DFT results

| Compound | Case | Theory | Remark | Cl-Nb bond distance [angstrom] | r(Cl_ads–Rh_surf) [angstrom] | Height z (z = 0 at the top heavy atom of the adsorbate-free surface) [angstrom] |
|---|---|---|---|---|---|---|
| bare (111)-oriented rhodium surface | Cl atom (bonded to Nb, and to Rh of the surface; one of 2 alike) of intact adsorbed NbCl5, 1.01 nm⁻² coverage | r2SCAN+rVV10 | at best metastable, as a reacted form is lower | 2.41 | 2.39 | 2.5 |